Calculated properties

Crystal, Symmetry, System, Method, Remark, Result, expt.
Fe-Pt-Ni compound Fe2Pt3Ni3, "P-4m2, no. 115", -2% biaxial strain in the (001) plane, PBEsol, -, density of states N(E) averaged over approximately E_F ± 0.4 eV 0.959 states/eV per atom; DOS spin polarization near E_F -44.69 %; largest atomic spin magnetic moment 3.002 Bohr magnetons, -
bismuth fluoride BiF3, "Pnma, no. 62", "(010) surface, t_film = 10.8 Å", HSE06@PBE, -, ionization energy 9.42 eV, -
tungsten oxide WO3, "Im-3, no. 204", "niobium substitutional on tungsten (Nb_{W}), 1 of 8 replaced", PBE, -, calculated largest energy gap near the Fermi level 0.557 eV; calculated occupied-unoccupied gap 0.000 eV, undoped WO3 (P21/c): band gap = 2.62 eV
4H diamond (C), "P63/mmc, no. 194", "(0001) surface, d_slab = 12.4 Å, hydrogen termination", PW91, -, ionization energy 3.45 eV, -
Ga2AlP2As, "P3m1, no. 156", -, r²SCAN+D3(BJ)-ATM, -, calculated E_gap 1.63 eV, -
ZrCuSiP(100) surface, "P4/nmm, no. 129", t_film = 3.6 Å, PBE+rVV10L, doubtful: it includes the strain energy of another functional's geometry, γ_surf 1.82 J/m2, -
cobalt zirconium silicide Co2ZrSi2, "I4/mmm, no. 139", "(100) surface, t_film = 5.6 Å", PBE, -, calculated E_gap 0.00 eV, -
Al8P4Sb3As, "R3m, no. 160", -, PW91, doubtful: it includes the strain energy of another functional's geometry, alloy formation enthalpy from the R3m parent compounds Al2PAs and Al2PSb 7.937 meV atom⁻¹, -
beta-V2O5, P21/m, "sheet, 2 layers", rev-vdW-DF2, -, calculated E_gap 1.51 eV, bulk V2O5 (Pmmn): band gap = 2.2 eV (indirect)
zinc oxide ZnO, "P42/mnm, no. 136", "(100) surface, t_film = 11.0 Å", PBE, -, calculated minimum direct energy gap 1.018 eV, bulk ZnO (P63mc): band gap = 3.2 eV (300 K)
GeCrTe3, -, "V substituting for Cr in a sheet, 1 in 6", PBE, -, net spin magnetization integrated over the cell 17 Bohr magnetons; largest atomic spin magnetic moment 2.857 Bohr magnetons, -
WSSe, "Imm2, no. 44", "2D form, 2-layer stack", PET-OMAD-S+D3(BJ) (machine-learned potential), -, cleavage energy 0.95 J/m2, -
MnSe2O6, P21/c, "Sb substituting for Se, 12.5% Sb", r2SCAN, -, net spin magnetization integrated over the cell 11 Bohr magnetons; largest atomic spin magnetic moment 2.825 Bohr magnetons, -
hafnium tantalum silicide HfTaSi, "Fmmm, no. 69", "(110) surface, t_film = 8.9 Å", LDA, -, density of states N(E) averaged over approximately E_F ± 0.2 eV 0.769 states/eV per atom, -
purple plague (AuAl2), Fm-3m, "(111) surface, 13.9 Å film", EAM (force field), -, γ_surf 0.70 J/m2, -
Zn5SeTe4, R3m, -, r²SCAN+D3(BJ), -, calculated E_gap 1.18 eV, -
cubic Laves phase HfZn2, -, "neutral hafnium antisite on the zinc site (Hf_{Zn}), supercell size: 24 atoms", r2SCAN, -, density of states N(E) averaged over approximately E_F ± 0.4 eV 0.848 states/eV per atom, -
Ni3Sn, P63/mmc, "Pb substituting for Sn, 1 in 6", PBEsol, -, a 5.251 Å; c 4.204 Å; average of the 12 shortest interatomic distances from the doping site 2.656 Å; ΔV/V (per-atom volumes) 1.000 %, -
LaRhSi3, I4mm, -, PBE, -, calculated E_gap 0.00 eV, "band gap = 0 eV (tI10 (BaNiSn3 type), a metal, no gap)"
PbGeF4, "P21, no. 4", -, LDA, -, formation energy from the elements -2.47 eV per atom, -
BiSbSeTe2, "R3m, no. 160", "2D form, 2-layer stack", r²SCAN+D3(BJ), -, cleavage energy 0.32 J/m2, -
lanthanum bismuth aluminum oxide LaBiAl2O6, "I-42m, no. 121", -, PBE, -, CBM effective mass 0.31 m0, -
Ge5Si(010) surface, "Imm2, no. 44", "d_slab = 6.1 Å, hydrogen termination", WC, -, ionization energy 4.66 eV, -
scandium aluminum phosphide ScAlP2, "P3m1, no. 156", "(11-20) surface, t_film = 8.0 Å", PBEsol, -, γ_surf 0.80 J/m2, -